Simulation summary

Crystal, Symmetry, Case, Method, Remark, Quadrupole coupling eQVzz/h of ⁵⁵Mn [MHz]
wurtzite GaN, P63mc, "Mn on Ga's site next to interstitial N, charge +1, spin 2, about Cs symmetry, nucleus: Mn with 5 N at 1.83 to 2.03 Å, part of the defect and with the most spin", DD-PBE0 on HSE06 geometries, not checked against measurements; a state with opposed spins is lower; not HSE06's ground state, 47.0